Computed values

Ru (0001), bare, reaction RuO4 → RuO3* + O* at a full inhibitor layer of 3-hexyne (bound by hexyne → C6H9* + ½ H2; 3.2 per nm²), surface cell area 1.57 nm², p = 10 Pa by transition-state theory on rev-vdW-DF2//r²SCAN+rVV10 (remark: not checked against measurements; from a constrained structure, not a true saddle; its electronic state is in doubt; the top may be a constrained point on the way into the layer; with estimated vibrations) -> decadic logarithm of the reverse reaction rate constant, k in s⁻¹, at 250 °C -11.6, log10 of the reactive uptake coefficient at 250 °C -0.1